Relaxed structures from a DFT study of these cases, among others:
- the reaction 1/2 I2(g) → I(surface) on initially bare Si(111), with adatoms and rest atoms (2×2), after adsorbing 1.3 I per nm²
- the reaction I(g) → I(surface) on initially bare Si(111), with adatoms and rest atoms (2×2), after adsorbing 1.3 I per nm²
- the reaction HI(g) → I(surface) + 1/2 H2(g) on initially bare Si(111), with adatoms and rest atoms (2×2), after adsorbing 1.3 I per nm²
- the removal of one surface atom as SiI(g) on initially bare Si(111), with adatoms and rest atoms (2×2), after adsorbing 1.3 I per nm²
- the removal of one surface atom as SiI2(g) on initially bare Si(111), with adatoms and rest atoms (2×2), after adsorbing 1.3 I per nm²
- the removal of one surface atom as Si(g) on bare Si(111), with adatoms and rest atoms (2×2)
- the reaction 1/2 I2(g) → I(surface) on initially bare Si(111), with adatoms and rest atoms (2×2), after adsorbing 2.6 I per nm²
- the reaction I(g) → I(surface) on initially bare Si(111), with adatoms and rest atoms (2×2), after adsorbing 2.6 I per nm²

They can include metastable forms and reference structures, such as a clean host or a free molecule. Learned potentials proposed many of the starting structures, and made any amorphous part.

The surface at one coverage (H12I2Si75), relaxed in r2SCAN+rVV10 with the first 36 atoms held:
89
Lattice="13.3149 0 0 -6.6574 11.531 0 0 0 29" pbc="T T F"
H 2.221 0.004 2
H 8.894 0.004 2.002
H 5.542 1.939 2.002
H 12.199 1.91 2.002
H 2.236 3.848 2.002
H 8.879 3.847 2
H -1.115 5.782 2.002
H 5.541 5.754 2.002
H -4.421 7.691 2.002
H 2.221 7.691 2
H -1.116 9.598 2.002
H 5.543 9.626 2.002
Si 2.219 0 3.497
Si 8.877 0 3.497
Si -1.11 1.922 3.497
Si 5.548 1.922 3.497
Si 2.219 3.844 3.497
Si 8.877 3.844 3.497
Si -1.11 5.766 3.497
Si 5.548 5.766 3.497
Si -4.438 7.687 3.497
Si 2.219 7.687 3.497
Si -1.11 9.609 3.497
Si 5.548 9.609 3.497
Si 0 0 4.282
Si 6.657 0 4.282
Si 3.329 1.922 4.282
Si 9.986 1.922 4.282
Si 0 3.844 4.282
Si 6.657 3.844 4.282
Si -3.329 5.766 4.282
Si 3.329 5.766 4.282
Si 0 7.687 4.282
Si 6.657 7.687 4.282
Si -3.329 9.609 4.282
Si 3.329 9.609 4.282
Si 3.413 1.923 6.633
Si -0.025 3.905 6.624
Si 3.308 5.71 6.622
Si 9.954 5.719 6.621
Si 0.056 7.685 6.616
Si 6.713 7.691 6.616
Si -3.35 9.667 6.622
Si 3.296 9.657 6.621
Si 6.632 11.472 6.624
Si 6.653 0.005 6.674
Si 9.982 1.923 6.669
Si 6.653 3.841 6.673
Si 1.122 1.923 7.068
Si -2.22 7.689 7.103
Si 4.437 7.688 7.103
Si 11.1 0.006 7.489
Si 7.768 1.923 7.5
Si -2.215 3.84 7.489
Si 4.443 3.852 7.535
Si 1.118 5.773 7.517
Si 7.756 5.769 7.492
Si -5.539 9.604 7.517
Si 1.098 9.607 7.493
Si -2.215 11.525 7.535
Si 1.077 1.923 9.343
Si 4.461 7.646 9.366
Si -2.197 7.731 9.366
Si 4.468 0.089 9.945
Si 7.645 1.923 9.882
Si 4.468 3.756 9.945
Si -2.185 3.914 9.888
Si 1.107 5.785 9.939
Si 7.776 5.836 9.887
Si 1.119 9.541 9.887
Si 7.765 9.591 9.939
Si 4.472 11.462 9.887
Si 2.141 0.133 10.463
Si -0.978 1.923 10.504
Si 2.141 3.712 10.464
Si 5.457 5.884 10.538
Si -1.186 5.975 10.544
Si -4.222 7.713 10.538
Si 2.436 7.664 10.538
Si 5.472 9.402 10.545
Si -1.2 9.492 10.538
Si 8.857 0.003 10.569
Si 8.857 3.842 10.569
Si 5.555 1.923 11.018
Si 1.114 1.923 11.774
Si -2.204 7.719 11.975
Si 4.453 7.657 11.975
I 8.908 4.051 13.044
I 2.251 11.325 13.045

The surface at one coverage (H12I4Si75), relaxed in r2SCAN+rVV10 with the first 36 atoms held:
91
Lattice="13.3149 0 0 -6.6574 11.531 0 0 0 29" pbc="T T F"
H 2.221 0.004 2
H 8.894 0.004 2.002
H 5.542 1.939 2.002
H 12.199 1.91 2.002
H 2.236 3.848 2.002
H 8.879 3.847 2
H -1.115 5.782 2.002
H 5.541 5.754 2.002
H -4.421 7.691 2.002
H 2.221 7.691 2
H -1.116 9.598 2.002
H 5.543 9.626 2.002
Si 2.219 0 3.497
Si 8.877 0 3.497
Si -1.11 1.922 3.497
Si 5.548 1.922 3.497
Si 2.219 3.844 3.497
Si 8.877 3.844 3.497
Si -1.11 5.766 3.497
Si 5.548 5.766 3.497
Si -4.438 7.687 3.497
Si 2.219 7.687 3.497
Si -1.11 9.609 3.497
Si 5.548 9.609 3.497
Si 0 0 4.282
Si 6.657 0 4.282
Si 3.329 1.922 4.282
Si 9.986 1.922 4.282
Si 0 3.844 4.282
Si 6.657 3.844 4.282
Si -3.329 5.766 4.282
Si 3.329 5.766 4.282
Si 0 7.687 4.282
Si 6.657 7.687 4.282
Si -3.329 9.609 4.282
Si 3.329 9.609 4.282
Si 3.386 1.921 6.627
Si -0.021 3.897 6.621
Si 3.292 5.722 6.623
Si 9.957 5.714 6.615
Si 0.058 7.68 6.612
Si 6.714 7.696 6.621
Si -3.364 9.656 6.612
Si 3.299 9.659 6.627
Si 6.638 11.478 6.623
Si 9.994 1.924 6.679
Si 6.655 3.852 6.679
Si -0.004 11.525 6.676
Si 1.109 1.923 7.116
Si -2.219 7.687 7.077
Si 4.439 7.688 7.115
Si 11.108 0.002 7.501
Si 7.767 1.922 7.49
Si -2.207 3.847 7.502
Si 4.434 3.855 7.501
Si 1.106 5.768 7.537
Si 7.764 5.778 7.502
Si -5.544 9.607 7.537
Si 1.099 9.599 7.5
Si -2.223 11.517 7.5
Si -2.203 7.715 9.307
Si 1.068 1.923 9.38
Si 4.46 7.652 9.379
Si 7.765 1.918 9.889
Si -2.155 3.897 9.903
Si 4.363 3.875 9.899
Si 7.782 5.848 9.903
Si 1.116 9.525 9.9
Si -2.295 11.494 9.9
Si 4.503 11.482 9.898
Si 1.103 5.768 9.968
Si -5.542 9.604 9.968
Si 2.078 0.168 10.553
Si -0.944 1.924 10.576
Si 5.502 1.918 10.6
Si 2.077 3.677 10.555
Si 8.896 3.878 10.597
Si 5.467 5.91 10.575
Si -1.205 6.002 10.55
Si 2.435 7.649 10.552
Si -4.186 7.723 10.55
Si -1.212 9.431 10.554
Si 5.475 9.403 10.554
Si 2.238 11.489 10.599
Si 1.1 1.922 12.007
Si -2.205 7.712 11.977
Si 4.443 7.679 12.006
I 5.287 1.909 13.07
I 9.011 4.077 13.065
I 2.339 11.298 13.07
I -2.161 7.788 14.444

The surface at one coverage (H12I6Si75), relaxed in r2SCAN+rVV10 with the first 36 atoms held:
93
Lattice="13.3149 0 0 -6.6574 11.531 0 0 0 29" pbc="T T F"
H 2.221 0.004 2
H 8.894 0.004 2.002
H 5.542 1.939 2.002
H 12.199 1.91 2.002
H 2.236 3.848 2.002
H 8.879 3.847 2
H -1.115 5.782 2.002
H 5.541 5.754 2.002
H -4.421 7.691 2.002
H 2.221 7.691 2
H -1.116 9.598 2.002
H 5.543 9.626 2.002
Si 2.219 0 3.497
Si 8.877 0 3.497
Si -1.11 1.922 3.497
Si 5.548 1.922 3.497
Si 2.219 3.844 3.497
Si 8.877 3.844 3.497
Si -1.11 5.766 3.497
Si 5.548 5.766 3.497
Si -4.438 7.687 3.497
Si 2.219 7.687 3.497
Si -1.11 9.609 3.497
Si 5.548 9.609 3.497
Si 0 0 4.282
Si 6.657 0 4.282
Si 3.329 1.922 4.282
Si 9.986 1.922 4.282
Si 0 3.844 4.282
Si 6.657 3.844 4.282
Si -3.329 5.766 4.282
Si 3.329 5.766 4.282
Si 0 7.687 4.282
Si 6.657 7.687 4.282
Si -3.329 9.609 4.282
Si 3.329 9.609 4.282
Si 3.389 1.914 6.616
Si 10.046 1.934 6.616
Si -0.037 3.892 6.616
Si 6.628 3.899 6.621
Si 9.966 5.711 6.616
Si 0.063 7.689 6.621
Si -3.349 9.667 6.616
Si -0.037 11.487 6.616
Si 6.628 11.479 6.621
Si 3.325 5.759 6.684
Si 6.669 7.689 6.684
Si 3.325 9.62 6.684
Si 1.11 1.923 7.083
Si 7.768 1.925 7.083
Si -2.217 7.689 7.082
Si 4.439 0.002 7.546
Si 11.09 0.017 7.51
Si -2.218 3.846 7.545
Si 4.433 3.831 7.51
Si 1.102 5.755 7.51
Si 7.785 5.766 7.51
Si 4.439 7.689 7.495
Si -5.53 9.613 7.51
Si 1.102 9.625 7.51
Si 7.787 1.894 9.314
Si 1.129 1.956 9.314
Si -2.252 7.69 9.314
Si 11.111 0.089 9.916
Si 4.454 3.76 9.916
Si 1.03 5.736 9.916
Si 7.837 5.713 9.916
Si 4.44 7.689 9.893
Si 1.03 9.643 9.916
Si -5.478 9.666 9.916
Si 4.44 0.002 9.989
Si -2.217 3.846 9.989
Si 2.129 0.245 10.559
Si 8.777 0.179 10.565
Si 5.806 1.883 10.56
Si -0.852 1.966 10.559
Si 8.787 3.604 10.559
Si 2.119 3.67 10.566
Si 5.572 5.732 10.611
Si -1.272 5.969 10.56
Si -4.232 7.69 10.565
Si 2.179 7.69 10.611
Si -1.271 9.411 10.56
Si 5.571 9.648 10.611
Si 7.785 1.897 11.989
Si 1.126 1.951 11.989
Si -2.249 7.69 11.989
I 5.694 5.527 13.077
I 1.941 7.692 13.076
I 5.687 9.85 13.077
I 1.17 2.031 14.45
I 7.829 1.825 14.45
I -2.334 7.693 14.45

The surface at one coverage (H12I8Si75), relaxed in r2SCAN+rVV10 with the first 36 atoms held:
95
Lattice="13.3149 0 0 -6.6574 11.531 0 0 0 29" pbc="T T F"
H 2.221 0.004 2
H 8.894 0.004 2.002
H 5.542 1.939 2.002
H 12.199 1.91 2.002
H 2.236 3.848 2.002
H 8.879 3.847 2
H -1.115 5.782 2.002
H 5.541 5.754 2.002
H -4.421 7.691 2.002
H 2.221 7.691 2
H -1.116 9.598 2.002
H 5.543 9.626 2.002
Si 2.219 0 3.497
Si 8.877 0 3.497
Si -1.11 1.922 3.497
Si 5.548 1.922 3.497
Si 2.219 3.844 3.497
Si 8.877 3.844 3.497
Si -1.11 5.766 3.497
Si 5.548 5.766 3.497
Si -4.438 7.687 3.497
Si 2.219 7.687 3.497
Si -1.11 9.609 3.497
Si 5.548 9.609 3.497
Si 0 0 4.282
Si 6.657 0 4.282
Si 3.329 1.922 4.282
Si 9.986 1.922 4.282
Si 0 3.844 4.282
Si 6.657 3.844 4.282
Si -3.329 5.766 4.282
Si 3.329 5.766 4.282
Si 0 7.687 4.282
Si 6.657 7.687 4.282
Si -3.329 9.609 4.282
Si 3.329 9.609 4.282
Si 3.37 1.919 6.617
Si -0.007 3.858 6.606
Si 9.964 5.713 6.597
Si 0.058 7.683 6.596
Si -3.352 9.648 6.58
Si 6.64 11.494 6.619
Si 9.984 1.934 6.671
Si 6.639 3.849 6.675
Si 3.32 5.776 6.669
Si 6.658 7.678 6.654
Si 3.336 9.629 6.676
Si 0.011 11.528 6.653
Si -2.217 7.685 7.055
Si 1.12 1.905 7.212
Si -5.535 9.592 7.44
Si -2.208 11.511 7.433
Si 11.104 0.029 7.502
Si 7.752 1.929 7.488
Si -2.196 3.851 7.465
Si 4.411 3.851 7.495
Si 1.093 5.752 7.462
Si 7.774 5.766 7.471
Si 4.442 7.703 7.486
Si 1.109 9.605 7.469
Si -2.226 7.699 9.281
Si 1.132 1.887 9.472
Si -2.148 3.905 9.846
Si 1.021 5.741 9.841
Si -5.437 9.601 9.806
Si -2.267 11.427 9.796
Si 11.168 0.085 9.904
Si 7.75 1.902 9.891
Si 4.329 3.827 9.894
Si 7.85 5.779 9.853
Si 4.466 7.691 9.887
Si 1.06 9.546 9.852
Si 2.18 0.076 10.545
Si 5.455 1.852 10.543
Si -1.242 5.996 10.524
Si -4.206 7.696 10.524
Si -1.23 9.412 10.522
Si -0.9 2.034 10.62
Si 2.021 3.729 10.61
Si 8.941 3.825 10.581
Si 5.588 5.737 10.592
Si 2.206 7.625 10.578
Si 5.65 9.649 10.554
Si 2.222 11.485 10.596
Si -2.23 7.71 11.955
Si 0.806 2.479 12.322
Si 2.005 0.436 12.919
I 4.82 1.641 12.997
I 9.265 4.005 13.026
I 1.894 7.44 13.023
I 6.099 10.042 13.007
I 5.628 5.809 13.062
I 2.096 11.498 13.064
I 0.057 3.776 14.291
I -2.289 7.818 14.415

The surface at one coverage (H12I12Si75), relaxed in r2SCAN+rVV10 with the first 36 atoms held:
99
Lattice="13.3149 0 0 -6.6574 11.531 0 0 0 29" pbc="T T F"
H 2.221 0.004 2
H 8.894 0.004 2.002
H 5.542 1.939 2.002
H 12.199 1.91 2.002
H 2.236 3.848 2.002
H 8.879 3.847 2
H -1.115 5.782 2.002
H 5.541 5.754 2.002
H -4.421 7.691 2.002
H 2.221 7.691 2
H -1.116 9.598 2.002
H 5.543 9.626 2.002
Si 2.219 0 3.497
Si 8.877 0 3.497
Si -1.11 1.922 3.497
Si 5.548 1.922 3.497
Si 2.219 3.844 3.497
Si 8.877 3.844 3.497
Si -1.11 5.766 3.497
Si 5.548 5.766 3.497
Si -4.438 7.687 3.497
Si 2.219 7.687 3.497
Si -1.11 9.609 3.497
Si 5.548 9.609 3.497
Si 0 0 4.282
Si 6.657 0 4.282
Si 3.329 1.922 4.282
Si 9.986 1.922 4.282
Si 0 3.844 4.282
Si 6.657 3.844 4.282
Si -3.329 5.766 4.282
Si 3.329 5.766 4.282
Si 0 7.687 4.282
Si 6.657 7.687 4.282
Si -3.329 9.609 4.282
Si 3.329 9.609 4.282
Si 6.644 0.006 6.632
Si 3.331 1.923 6.618
Si 9.998 1.935 6.623
Si 0.003 3.883 6.606
Si 6.651 3.855 6.634
Si -3.33 5.781 6.639
Si 3.329 5.772 6.644
Si 6.666 7.711 6.64
Si 3.313 9.611 6.631
Si 6.65 11.502 6.602
Si 0.014 7.653 6.668
Si -3.302 9.591 6.655
Si 1.076 1.924 7.257
Si 4.425 0.006 7.438
Si 11.091 0 7.392
Si 7.774 1.93 7.384
Si 4.427 3.848 7.422
Si -2.204 3.865 7.393
Si 7.759 5.782 7.422
Si 4.443 7.701 7.422
Si -5.518 9.626 7.446
Si 1.089 9.612 7.415
Si 1.142 5.733 7.524
Si -2.193 7.659 7.503
Si 0.994 1.882 9.538
Si 7.803 1.893 9.727
Si -2.193 3.864 9.735
Si 4.424 11.494 9.739
Si 4.365 0.023 9.803
Si 4.404 3.777 9.781
Si 7.725 5.772 9.782
Si 4.427 7.68 9.782
Si 1.056 9.566 9.767
Si -5.506 9.652 9.817
Si 1.176 5.59 9.942
Si -2.18 7.604 9.91
Si 8.894 3.854 10.443
Si 5.597 1.906 10.478
Si 12.134 1.903 10.516
Si 5.494 5.736 10.537
Si 2.199 7.651 10.528
Si 5.576 9.609 10.515
Si 2.212 11.488 10.495
Si 2.128 0.143 10.603
Si 8.875 7.688 10.569
Si -1.168 9.623 10.562
Si 2.226 3.521 10.653
Si -1.029 5.663 10.767
Si 1.8 1.745 12.401
Si -0.491 2.39 12.722
I 8.964 0.334 12.916
I 5.576 2.197 12.912
I 9.244 4.073 12.871
I 2.255 8.171 12.922
I 5.765 10.08 12.93
Si -0.532 4.779 12.998
I 5.499 5.98 12.989
I -4.419 7.901 13.012
I -1.194 9.817 13.012
I 1.811 4.784 13.95
I 2.523 0.871 14.614
I 11.943 1.709 14.921
I -1.615 5.823 14.958

The surface at one coverage (H12I16Si75), relaxed in r2SCAN+rVV10 with the first 36 atoms held:
103
Lattice="13.3149 0 0 -6.6574 11.531 0 0 0 29" pbc="T T F"
H 2.221 0.004 2
H 8.894 0.004 2.002
H 5.542 1.939 2.002
H 12.199 1.91 2.002
H 2.236 3.848 2.002
H 8.879 3.847 2
H -1.115 5.782 2.002
H 5.541 5.754 2.002
H -4.421 7.691 2.002
H 2.221 7.691 2
H -1.116 9.598 2.002
H 5.543 9.626 2.002
Si 2.219 0 3.497
Si 8.877 0 3.497
Si -1.11 1.922 3.497
Si 5.548 1.922 3.497
Si 2.219 3.844 3.497
Si 8.877 3.844 3.497
Si -1.11 5.766 3.497
Si 5.548 5.766 3.497
Si -4.438 7.687 3.497
Si 2.219 7.687 3.497
Si -1.11 9.609 3.497
Si 5.548 9.609 3.497
Si 0 0 4.282
Si 6.657 0 4.282
Si 3.329 1.922 4.282
Si 9.986 1.922 4.282
Si 0 3.844 4.282
Si 6.657 3.844 4.282
Si -3.329 5.766 4.282
Si 3.329 5.766 4.282
Si 0 7.687 4.282
Si 6.657 7.687 4.282
Si -3.329 9.609 4.282
Si 3.329 9.609 4.282
Si 3.32 1.942 6.621
Si 9.978 1.921 6.648
Si 6.663 3.839 6.644
Si -0.017 3.862 6.624
Si -3.313 5.775 6.64
Si 3.318 5.768 6.644
Si 0.017 7.687 6.623
Si 6.649 7.682 6.635
Si -3.324 9.58 6.625
Si 3.336 9.611 6.624
Si 0.026 11.529 6.618
Si 6.646 11.529 6.633
Si 4.44 -0.001 7.306
Si 1.096 1.934 7.384
Si 4.443 3.845 7.431
Si 11.082 3.845 7.44
Si 1.099 5.764 7.437
Si 7.779 5.766 7.418
Si -2.183 7.692 7.449
Si 4.436 7.688 7.434
Si -5.542 9.604 7.407
Si 1.12 9.608 7.41
Si 4.432 11.528 7.434
Si 7.752 1.919 7.466
Si -2.202 11.51 9.639
Si 1.068 1.97 9.739
Si 1.255 9.697 9.746
Si 4.401 3.838 9.806
Si -2.127 3.964 9.806
Si 0.961 5.805 9.777
Si 7.767 5.765 9.791
Si -2.108 7.549 9.82
Si 4.384 7.682 9.794
Si 7.735 9.545 9.777
Si 4.311 11.529 9.782
Si 7.826 1.735 9.855
Si 2.201 -0.001 10.293
Si 8.908 3.789 10.344
Si -1.018 9.595 10.308
Si 5.512 1.877 10.54
Si 12.147 1.913 10.459
Si 2.157 3.918 10.501
Si 5.536 5.768 10.531
Si -4.348 7.668 10.517
Si 2.159 7.677 10.534
Si 5.507 9.63 10.517
Si -1.089 5.753 10.979
Si 2.256 11.475 10.951
Si 4.926 1.037 12.724
I 2.448 0.21 12.892
I 12.177 1.963 12.936
I -0.707 10.232 12.92
I 8.618 3.334 12.965
I 2.134 4.036 12.975
I 5.578 5.733 12.996
I -4.092 7.598 12.989
I 5.667 9.668 12.991
I 2.023 7.958 13.17
I 5.319 1.967 14.932
Si 9.588 4.019 15.306
I -1.625 5.196 15.282
Si 1.907 8.343 15.971
I 9.744 1.781 16.247
I 7.823 5.334 16.339
I -0.105 9.628 16.859
I 3.93 9.541 16.954
I 1.851 6.073 17.111

The surface at one coverage (H12I18Si75), relaxed in r2SCAN+rVV10 with the first 36 atoms held:
105
Lattice="13.3149 0 0 -6.6574 11.531 0 0 0 29" pbc="T T F"
H 2.221 0.004 2
H 8.894 0.004 2.002
H 5.542 1.939 2.002
H 12.199 1.91 2.002
H 2.236 3.848 2.002
H 8.879 3.847 2
H -1.115 5.782 2.002
H 5.541 5.754 2.002
H -4.421 7.691 2.002
H 2.221 7.691 2
H -1.116 9.598 2.002
H 5.543 9.626 2.002
Si 2.219 0 3.497
Si 8.877 0 3.497
Si -1.11 1.922 3.497
Si 5.548 1.922 3.497
Si 2.219 3.844 3.497
Si 8.877 3.844 3.497
Si -1.11 5.766 3.497
Si 5.548 5.766 3.497
Si -4.438 7.687 3.497
Si 2.219 7.687 3.497
Si -1.11 9.609 3.497
Si 5.548 9.609 3.497
Si 0 0 4.282
Si 6.657 0 4.282
Si 3.329 1.922 4.282
Si 9.986 1.922 4.282
Si 0 3.844 4.282
Si 6.657 3.844 4.282
Si -3.329 5.766 4.282
Si 3.329 5.766 4.282
Si 0 7.687 4.282
Si 6.657 7.687 4.282
Si -3.329 9.609 4.282
Si 3.329 9.609 4.282
Si 10.03 1.943 6.607
Si 3.29 1.976 6.627
Si -0.036 3.824 6.592
Si 3.372 5.787 6.607
Si 9.948 5.82 6.627
Si 6.621 7.667 6.592
Si -3.285 9.63 6.607
Si 3.29 9.663 6.627
Si -0.036 11.511 6.592
Si 6.712 3.743 6.709
Si 0.054 7.586 6.709
Si 6.712 11.43 6.709
Si 11.124 0.027 7.411
Si 4.406 0.072 7.421
Si 1.055 1.915 7.386
Si -2.251 3.916 7.421
Si 4.466 3.871 7.411
Si 7.712 5.759 7.386
Si -2.191 7.715 7.411
Si 4.406 7.759 7.421
Si 1.054 9.602 7.386
Si 7.864 1.754 7.484
Si 1.207 5.598 7.484
Si -5.451 9.441 7.484
Si 10.759 0.411 9.716
Si 8.372 0.811 9.678
Si 0.913 2.367 9.677
Si 4.102 4.254 9.716
Si 1.714 4.655 9.678
Si 7.571 6.211 9.677
Si -2.555 8.098 9.716
Si 8.372 8.498 9.678
Si 0.913 10.055 9.677
Si 4.193 0.318 9.775
Si 10.85 4.161 9.775
Si 4.193 8.005 9.775
Si -1.299 2.257 10.474
Si 5.359 6.101 10.474
Si -1.299 9.945 10.474
Si 2.09 0.657 10.807
Si 5.054 2.33 10.751
Si 8.748 4.5 10.807
Si -1.603 6.174 10.751
Si 2.09 8.344 10.807
Si 5.054 10.018 10.751
Si 7.483 2.469 11.12
Si 0.826 6.312 11.12
Si -5.831 10.156 11.12
I -0.995 1.91 12.914
I 5.663 5.754 12.914
I -0.995 9.597 12.914
I 3.678 1.875 12.966
I -2.98 5.719 12.965
I 3.678 9.563 12.966
I 7.946 1.695 13.413
I 1.289 5.539 13.413
I -5.368 9.382 13.413
Si 4.837 2.715 15.488
Si -1.82 6.559 15.488
Si 4.837 10.403 15.488
I -0.031 0.397 16.311
I 6.628 4.239 16.31
I -0.03 8.083 16.31
I 2.688 3.573 16.426
I -3.97 7.417 16.426
I 2.687 11.262 16.426
I 5.204 0.466 16.473
I -1.454 4.309 16.473
I 5.203 8.154 16.474
